DFT-PBEsol predicts that the Σ27 (552)[1-10] symmetric tilt grain boundary in bcc W (remark: not checked against measurements) has a work of separation of 5.08 J/m2.
DD-RSH-CAM gives an interstitial Ni atom (Ni_i) in rutile TiO2 (remark: a lower state may be missing; this method missed its lab check on levels) a spectral width of the emission at room temperature (e⁻ capture, initial q = +3) of 0.78 eV.
scalar-relativistic r2SCAN gives the isolated neutral Ca–Ti diatomic system (lowest electronic state found, classical scattering by the repulsive part of the potential, Ti striking Ca at rest, by laboratory energy) (remark: not checked against measurements) a cross-section for nuclear stopping at an energy of 219 eV of 364 eV Å², a cross-section for nuclear stopping at an energy of 658 eV of 629 eV Å², a cross-section for nuclear stopping at an energy of 2194 eV of 1050 eV Å² and a cross-section for nuclear stopping at an energy of 6583 eV of 1450 eV Å².
RPBE//r2SCAN+rVV10 gives the reaction HfCl2* + F* + HCl(g) → HfCl3* + HF(g) at a top Hf atom (originally bonded to already come out onto the surface, 6.3 Å from its site, and has 6 F) on fluorinated monoclinic HfO2(-111), with 18.3 F per nm² (in a rebuilt form of the surface, 1.31 nm² cell) (remark: not checked against measurements; the surface has many rebuilt forms, and lower ones may exist; the surface is metastable, as it has a lower form) a ligand-uptake reaction energy of 0.36 eV.